DFT results

| Crystal | Space group | System | Method | Remark | Result | measured |
|---|---|---|---|---|---|---|
| Br1 Pt1 S1 | No. 12 | - | r2SCAN+rVV10 | - | density 7.31 g/cm³; energy above competing phases 86 meV/atom; cohesive energy 3.89 eV/atom | - |
| Ba2 Bi5 K1 Mn2 | No. 40 | - | r²SCAN | - | largest atomic moment 4.35 μB; magnetisation 0.00 T; size of the spin polarisation at Fermi level 3 %; lead of parallel spins over the best other order -233 meV per magnetic atom | - |
| Cs2 Pd3 Se5 | No. 8 | - | HSEsol | - | magnetic moment 0.00 μB/atom | - |
| hexagonal Y2O3 | No. 164 | - | r²SCAN | - | formation energy -3.82 eV/atom | Y2O3 (cubic, Ia-3): formation enthalpy = -455.4 kcal/mol (298 K) |
| CaPtSc2O5 | Cmcm | - | r²SCAN | - | density 5.89 g/cm³; energy above competing phases 317 meV/atom; cohesive energy 6.02 eV/atom | - |
| LaRhP | I41md | - | r²SCAN | - | density 7.35 g/cm³; energy above competing phases -21 meV/atom; cohesive energy 5.65 eV/atom; states at Fermi level 0.53 per eV per atom | - |
| LiPd4Zn3 | P4/mmm | no spin | r²SCAN | - | theoretical band gap 0.00 eV | - |
| Be1 C1 N2 | No. 160 | - | r2SCAN+rVV10 | - | volume 8.9 Å³/atom | - |
| Cu3 Sr6 Y1 | No. 164 | - | r²SCAN | - | density 3.36 g/cm³; energy above competing phases -8 meV/atom; cohesive energy 2.75 eV/atom; states at Fermi level 0.55 per eV per atom | - |
| Cu2 Mg5 Nd1 | No. 63 | - | r²SCAN | - | volume 21.2 Å³/atom | - |
| Ir3 Y4 | No. 220 | - | r²SCAN | - | volume 22.4 Å³/atom | - |
| Nd1 Rb1 S2 | No. 166 | - | HSE | 4f levels left out | theoretical least direct gap 3.54 eV | - |
| Ac2 Cu1 O6 Sn1 | No. 14 | - | r2SCAN+rVV10 | - | volume 13.4 Å³/atom | - |
| Al2 Be1 N4 Si1 | No. 7 | - | HSE | - | theoretical band gap 6.42 eV | - |
| Al2 Ni5 Y12 | No. 44 | - | r²SCAN | - | density 5.01 g/cm³; energy above competing phases 32 meV/atom; cohesive energy 4.49 eV/atom | - |
| S1 Sb1 Ti2 | No. 194 | - | GGA-PBE | - | bulk modulus 113 GPa | - |